Computed values

## CoMoTiNb in P4mm
PET-OMat-S (machine-learned potential) results
ΔE_f: -0.15 eV atom⁻¹